Calculations on LuZnPO (R-3m, No. 166) with PBEsol+D3(BJ) (remark: doubtful: it includes the strain energy of another functional's geometry) yield an E_f of -1.9 eV atom⁻¹.

Calculations on YSc2Ga2N5 (I4/mmm, No. 139) with r²SCAN (remark: doubtful) yield a me* of 0.34 m_e.

Calculations on TaNb3Mn2 (Fmm2, No. 42) with HSE06 yield a calculated band gap of 0.0 eV.

Calculations on Ca3HfZr2N6 (C2/m, No. 12) with PBEsol (remark: doubtful) yield an εs of 73.

With PBEsol, we obtain for Al3PN2 (P3m1, No. 156) (remark: without LO-TO splitting) an ω_max(Γ) of 691 cm⁻¹.

With HSE06+D3(BJ), we obtain for Ge2STe3 (Cm, No. 8) an atomic volume of 31 Å^3/atom.

With HSE06, we obtain for Ni2Si3 (P6_3/mmc, No. 194) a minimum optical phonon frequency ω_min at the Γ point (imaginary modes negative) of 101.4 cm⁻¹.

Calculations on VWRhAg (Pmmm, No. 47) with PBEsol yield a density of states N(E) averaged over approximately EF ± 0.2 eV of 0.784 states/eV per atom, an avg. Fermi velocity vF of 3.760 10⁵ m/s, a Hill-averaged shear modulus GH of 105.8 GPa, a polycrystalline Young's modulus (Hill) of 277.3 GPa, a Hill-averaged Poisson ratio of 0.311 and an isotropic aggregate VP of 5.479 km/s.

With HISS, we obtain for Ti2TaMo3 (Cmmm, No. 65) (uniaxial strain ε = +2% along [100]) a calculated band gap of 0.0 eV.

With PET-OMAD-S+D3(BJ) (machine-learned potential), we obtain for Ba4Se2BrCl3 (Cm) a Hill-averaged shear modulus GH of 14.71 GPa, a polycrystalline Young's modulus (Hill) of 38.88 GPa, a Hill-averaged Poisson ratio of 0.321, an isotropic aggregate VP of 3.494 km/s, a S-wave velocity of the polycrystalline material of 1.794 km/s and a Debye temperature from elastic constants of 187.5 K.

Calculations on Pd4Au (Immm, No. 71) (biaxially strained by +1.5% in the (010) plane, cell otherwise fixed) with r²SCAN yield a density of states N(E) averaged over approximately EF ± 0.2 eV of 1.775 states/eV per atom, a strain energy of 7.629 meV per atom and a mean biaxial stress (tension positive) of 4.929 GPa.

With r²SCAN, we obtain for MoAl (Pmma, No. 51) (remark: without LO-TO splitting) an ω_max(Γ) of 368 cm⁻¹.

Calculations on K3LiO2 (Ibam) with revM11 yield a calculated minimum direct band gap of 7.679 eV.

With vdW-DF, we obtain for ferroelectric orthorhombic hafnium(IV) oxide (uniaxial strain ε = -3% along [010]) a strain energy of 10.03 meV per atom and a σ (uniaxial, tension positive) of -8.915 GPa.

With HISS, we obtain for Ce4Mn4SiGe3 (I4mm, No. 107) an atomic volume of 19 Å^3/atom.

With PBEsol, we obtain for VPt2 (I4/mmm, No. 139) (remark: without LO-TO splitting) an ω_max(Γ) of 190 cm⁻¹.